Simulation summary

Al diffusion along the (10-13)[1-210] symmetric tilt grain boundary in hcp Ru by RPBE (remark: the same calculation in r2SCAN missed its lab check) -> energy of the substitutional Al above the most stable state of Al there 0.00 eV, energy of the pair of substitutional Al and a vacancy on Ru sites above the most stable state of Al there 1.75 eV
Al diffusion along the coincidence interface between Ru (0001) and the Ti-terminated (111) face of TiN, matched at 16:13 surface cells, rotated by 13.9°, TiN strained by 0.3% and 0.3% by RPBE (remark: the same calculation in r2SCAN missed its lab check; an idealized interface) -> energy of the substitutional Al above the most stable state of Al there 0.00 eV, energy of the pair of substitutional Al and a vacancy on Ru sites above the most stable state of Al there 1.47 eV